Li2CuRh3S6 (space group R-3) was studied in HSE06 hybrid DFT (remark: doubtful: the cell and its end members may not have kept one structure), where its mixing energy relative to LiRhS2 and CuRhS2 in the P-3m1 structure equals -0.734 meV atom⁻¹.